Simulation summary

Rh2O3(II)-type In2O3 (001) surface, terminated by half a layer of O, with O and In beneath, from the bulk band edges
functional: HSE06
VBM depth below vacuum: 7.8 eV
expt.: In2O3 (Ia-3): ionisation energy = 8.15 eV

Ag3P11 (20-1) surface (Cm, no. 8), terminated by 2 P, with Ag beneath, from the bulk band edges
functional: HSE06
VBM depth below vacuum: 5.0 eV

Ag2HgSnSeS3 (Cm), (110) surface, ending in half a plane of Hg over Se, from the bulk band edges
functional: r2SCAN+rVV10
VBM depth below vacuum: 5.5 eV

Ca3Sn2O7 (100) surface (Cmc2_1, no. 36), O-terminated, with Ca beneath, from the bulk band edges
functional: r²SCAN
VBM depth below vacuum: 5.2 eV

BiCrO4F (C2/m), (110) surface, ending in F over O, from the bulk band edges
functional: r²SCAN
VBM depth below vacuum: 8.2 eV

K6Na3AlSb4 (0001) surface (P6_3/mmc, no. 194), terminated by half a layer of K, with Na3AlSb3 beneath, from the bulk band edges
functional: HSE06
VBM depth below vacuum: 2.8 eV

Pb3O4 (110) surface (P4_2/mbc, no. 135), Pb-terminated, with O beneath, from the bulk band edges
functional: HSE06
VBM depth below vacuum: 5.3 eV

ordered Mg0.25Cd0.75Se (110) surface (P-43m, no. 215), Cd2Se2-terminated, with MgCdSe2 beneath, from the bulk band edges
functional: r2SCAN+rVV10
VBM depth below vacuum: 6.2 eV

orthorhombic La2Ti2O7 (110) surface (Cmc2_1, no. 36), O-terminated, with Ti and O beneath, from the bulk band edges
functional: HSE06
VBM depth below vacuum: 6.8 eV

TiO(SO4)·H2O (001) surface (P2_12_12_1, no. 19), O-terminated, with OH beneath, from the bulk band edges
functional: r²SCAN
VBM depth below vacuum: 7.8 eV

Sr2Cu2CoO2Se2 (I4/mmm), (101) surface, ending in half a plane of Sr over Cu, from the bulk band edges
functional: r²SCAN
VBM depth below vacuum: 3.3 eV

Sr3CuRhO6 (001) surface (C2/c, no. 15), Sr-terminated, with O beneath, from the bulk band edges
functional: HSE06
VBM depth below vacuum: 4.5 eV